{"formula": "dissociation of adsorbed Ir(CH2CHCH2)3 into adsorbed Ir(CH2CHCH2)2(CH2CHCH) and an adsorbed H atom on Si-terminated IrSi(011) (axes b < a < c)", "xc": "r2SCAN+rVV10//rev-vdW-DF2", "remark": "the same calculation in rev-vdW-DF2 missed its lab check", "ETS − EIS, with the adsorbed reactant as initial state [eV]": 1.03, "transition-state energy referenced to the vapour-phase reactant [eV]": -1.60}
{"formula": "CH3I_ads → CH3_ads + I_ads on aluminum-terminated Al3Ta(110)", "xc": "rev-vdW-DF2", "remark": "this method missed its lab check", "ETS − EIS, with the adsorbed reactant as initial state [eV]": 0.53, "transition-state energy referenced to the vapour-phase reactant [eV]": 0.05}
{"formula": "reaction Co(CH3CH(CH2)NC(CH3)NCH(CH3)CH3)* → Co* + CH3CH(CH2)NC(CH3)NCH(CH3)CH3* on Al/Co-terminated CoAl(110)", "xc": "optB88-vdW//rev-vdW-DF2", "remark": "the same calculation in rev-vdW-DF2 missed its lab check; the program warned about an electronic state; the barrier may be far too high, as the path may not begin at the reactant's lowest pose; DFT didn't follow the whole path", "ETS − EIS, with the adsorbed reactant as initial state [eV]": 0.90}
{"formula": "the reaction Ta(CH3O)3N* → Ta(CH3O)3* + N* on N-terminated ε-TaN(10-11)", "xc": "r2SCAN+rVV10//rev-vdW-DF2", "remark": "the same calculation in rev-vdW-DF2 missed its lab check; the saddle is mainly another motion than the bond's breaking", "ETS − EIS, with the adsorbed reactant as initial state [eV]": 2.05}
{"formula": "*SiHF → *SiF + *H on C54-TiSi2(111) (Si-terminated)", "xc": "r2SCAN+rVV10//rev-vdW-DF2", "remark": "the same calculation in rev-vdW-DF2 missed its lab check; the surface itself rearranges", "ETS − EIS, with the adsorbed reactant as initial state [eV]": 0.60}
{"formula": "the reaction CH4* → CH3* + H* on Ru/Si-terminated CsCl-type RuSi(110)", "xc": "optB88-vdW//rev-vdW-DF2", "remark": "the same calculation in rev-vdW-DF2 missed its lab check", "ETS − EIS, with the adsorbed reactant as initial state [eV]": 1.11, "transition-state energy referenced to the vapour-phase reactant [eV]": 0.95}
{"formula": "the reaction CH2C* → CH2* + C* on Al/Rh-terminated RhAl(110)", "xc": "optB88-vdW//rev-vdW-DF2", "remark": "the same calculation in rev-vdW-DF2 missed its lab check", "ETS − EIS, with the adsorbed reactant as initial state [eV]": 2.23}
{"formula": "splitting of Ru(CH3)F4* into RuF4* and CH3* on the RuAl(100) surface with aluminum as the outermost layer", "xc": "r2SCAN+rVV10//rev-vdW-DF2", "remark": "the same calculation in rev-vdW-DF2 missed its lab check; further bonds break past the saddle", "ETS − EIS, with the adsorbed reactant as initial state [eV]": 2.62}
{"formula": "reaction Cu(dmap)2* → Cu(dmap)* + dmap* on Cu(111)", "case": "dmap: 1-dimethylamino-2-propoxide", "xc": "optB88-vdW//rev-vdW-DF2", "remark": "the same calculation in rev-vdW-DF2 missed its lab check; the saddle has no imaginary mode on a rigid slab", "ETS − EIS, with the adsorbed reactant as initial state [eV]": 0.27, "transition-state energy referenced to the vapour-phase reactant [eV]": -2.24}
{"formula": "the reaction C2H6* → 2 CH3* on Co/Si-terminated CoSi2(110)", "xc": "r2SCAN+rVV10//rev-vdW-DF2", "remark": "the same calculation in rev-vdW-DF2 missed its lab check", "ETS − EIS, with the adsorbed reactant as initial state [eV]": 2.49, "transition-state energy referenced to the vapour-phase reactant [eV]": 2.18}
{"formula": "H2O* → OH* + H* on Mo(321)", "xc": "optB88-vdW//rev-vdW-DF2", "remark": "the same calculation in rev-vdW-DF2 missed its lab check", "ETS − EIS, with the adsorbed reactant as initial state [eV]": 0.38, "transition-state energy referenced to the vapour-phase reactant [eV]": -0.47}
{"formula": "CH3CH* → CH3* + CH* on Al-terminated θ-CuAl2(001)", "xc": "optB88-vdW//rev-vdW-DF2", "remark": "the same calculation in rev-vdW-DF2 missed its lab check", "ETS − EIS, with the adsorbed reactant as initial state [eV]": 1.61}
{"formula": "reaction Ir(acac)* → Ir(CH3C(O)CHC(CH2)O)* + H* on Al/Ir-terminated IrAl(110)", "case": "acac: acetylacetonate", "xc": "rev-vdW-DF2", "remark": "this method missed its lab check", "ETS − EIS, with the adsorbed reactant as initial state [eV]": 0.64}
{"formula": "Ru(CO)2* → Ru(CO)* + CO* on Ru(0001) precovered with 11.8 O atoms/nm²", "case": "1.02 nm² cell", "xc": "rev-vdW-DF2", "remark": "this method missed its lab check on clean surfaces' barriers; the barrier may be too high, as the path starts above the reactants' lowest state; the saddle has no imaginary mode on a rigid slab; the barrier may be too low, as DFT didn't follow the whole path", "ETS − EIS, with the adsorbed reactant as initial state [eV]": 0.88, "transition-state energy relative to the separately adsorbed products [eV]": 1.05, "TS energy shift, covered minus clean surface, gas-referenced [eV]": 1.84}
{"formula": "dissociation of adsorbed CH3CH2CH2CH2 into adsorbed CH3CH2CH2CH and H on the Co/Si-terminated CoSi(100) surface", "xc": "r2SCAN+rVV10//rev-vdW-DF2", "remark": "the same calculation in rev-vdW-DF2 missed its lab check; the slab's lower magnetic state isn't used", "ETS − EIS, with the adsorbed reactant as initial state [eV]": 0.53}
{"formula": "elementary step BHOC(CH3)(CHC(CH3)(O))* → BOC(CH3)(CHC(CH3)(O))* + H* over the Rh(111) slab", "xc": "rev-vdW-DF2", "remark": "this method missed its lab check", "ETS − EIS, with the adsorbed reactant as initial state [eV]": 0.02}
{"formula": "reaction ZrCl* → Zr* + Cl* on Si-terminated ZrSi2(021) (axes c < a < b)", "xc": "r2SCAN+rVV10//rev-vdW-DF2", "remark": "the same calculation in rev-vdW-DF2 missed its lab check", "ETS − EIS, with the adsorbed reactant as initial state [eV]": 1.50}
{"formula": "the reaction Ti(C2H5)Cl3* → TiCl3* + C2H5* on Al-terminated Al3Ti(110)", "xc": "optB88-vdW//rev-vdW-DF2", "remark": "the same calculation in rev-vdW-DF2 missed its lab check", "ETS − EIS, with the adsorbed reactant as initial state [eV]": 0.68}
{"formula": "H loss from cyclo[CH2CH2CH2CH2CH2CH2]* to the surface, giving cyclo[CH2CH2CH2CH2CH2CH]* + H*, on Co(0001)", "xc": "r2SCAN+rVV10//rev-vdW-DF2", "remark": "the same calculation in rev-vdW-DF2 missed its lab check", "ETS − EIS, with the adsorbed reactant as initial state [eV]": 0.91, "transition-state energy referenced to the vapour-phase reactant [eV]": 0.22}
{"formula": "H–O bond cleavage in adsorbed OH on W(110), leaving H* and O*", "xc": "RPBE//rev-vdW-DF2", "ETS − EIS, with the adsorbed reactant as initial state [eV]": 0.49}
{"formula": "dissociation of adsorbed HCHO into adsorbed HCO and H on the N/Ti-terminated TiN(100) surface", "xc": "optB88-vdW//rev-vdW-DF2", "remark": "the same calculation in rev-vdW-DF2 missed its lab check", "ETS − EIS, with the adsorbed reactant as initial state [eV]": 1.30, "transition-state energy referenced to the vapour-phase reactant [eV]": -0.10}
{"formula": "the reaction SiH3* → SiH2* + H* on Si-terminated Mo5Si3(110)", "xc": "optB88-vdW//rev-vdW-DF2", "remark": "the same calculation in rev-vdW-DF2 missed its lab check", "ETS − EIS, with the adsorbed reactant as initial state [eV]": 0.64}
{"formula": "reaction SiH2OC(CH3)(CHC(CH3)(O))* → acac* + SiH2* on Sc/Si-terminated ScSi(010) (axes c < a < b)", "case": "acac: acetylacetonate", "xc": "RPBE//rev-vdW-DF2", "remark": "the program warned about an electronic state", "ETS − EIS, with the adsorbed reactant as initial state [eV]": 0.33}
{"formula": "reaction Hf(N(CH3)2)2N* → Hf(N(CH3)2)N* + N(CH3)2* on Hf/N-terminated HfN(100)", "xc": "r2SCAN+rVV10//rev-vdW-DF2", "remark": "the same calculation in rev-vdW-DF2 missed its lab check; the saddle has no imaginary mode on a rigid slab; the program warned about an electronic state", "ETS − EIS, with the adsorbed reactant as initial state [eV]": 1.48}
{"formula": "reaction Ir(EtCp)(chd)* → Ir(cyclo[C(CHCH3)CHCHCHCH])(chd)* + H* on Ir(211)", "case": "chd: 1,3-cyclohexadiene", "xc": "rev-vdW-DF2", "remark": "this method missed its lab check; the saddle is mainly another motion than the bond's breaking", "ETS − EIS, with the adsorbed reactant as initial state [eV]": 0.31, "transition-state energy referenced to the vapour-phase reactant [eV]": -4.66}
{"formula": "the reaction Ni(Me-amd)* → Ni(CH3NC(CH2)NCH3)* + H* on Si-terminated NiSi2(111)", "case": "Me-amd: N,N'-dimethylacetamidinate", "xc": "rev-vdW-DF2", "remark": "this method missed its lab check", "ETS − EIS, with the adsorbed reactant as initial state [eV]": 1.49}
{"formula": "CH2CH* → CH2C* + H* on Ni(111)", "xc": "r2SCAN+rVV10//rev-vdW-DF2", "remark": "the same calculation in rev-vdW-DF2 missed its lab check", "ETS − EIS, with the adsorbed reactant as initial state [eV]": 0.35}
{"formula": "dissociation of adsorbed NH3 into adsorbed NH2 and H on the Al/Ni-terminated NiAl(110) surface", "xc": "rev-vdW-DF2", "remark": "this method missed its lab check", "ETS − EIS, with the adsorbed reactant as initial state [eV]": 1.14, "transition-state energy referenced to the vapour-phase reactant [eV]": 0.26}
{"formula": "reaction SiOH* → OH* + Si* on Si-terminated hexagonal MoSi2(10-11)", "xc": "optB88-vdW//rev-vdW-DF2", "remark": "the same calculation in rev-vdW-DF2 missed its lab check", "ETS − EIS, with the adsorbed reactant as initial state [eV]": 0.86}
{"formula": "CHOH* → CH* + OH* on Ni-terminated δ-Ni2Si(100) (b < a < c)", "xc": "r2SCAN+rVV10//rev-vdW-DF2", "remark": "the same calculation in rev-vdW-DF2 missed its lab check", "ETS − EIS, with the adsorbed reactant as initial state [eV]": 0.85}
{"formula": "MoI4_ads → MoI3_ads + I_ads on silicon-terminated Mo3Si(110)", "xc": "RPBE//rev-vdW-DF2", "remark": "it probably has a faster way to split", "ETS − EIS, with the adsorbed reactant as initial state [eV]": 0.33, "transition-state energy referenced to the vapour-phase reactant [eV]": -1.71}
{"formula": "dissociation of SiH3OC(CH3)(CHC(CH3)(O))* into acac* and SiH3* on Si-terminated PtSi(011) (b < a < c setting)", "case": "acac: acetylacetonate", "xc": "rev-vdW-DF2", "remark": "this method missed its lab check; a lower, chelated state may have been missed; the saddle is mainly another motion than the bond's breaking", "ETS − EIS, with the adsorbed reactant as initial state [eV]": 1.14}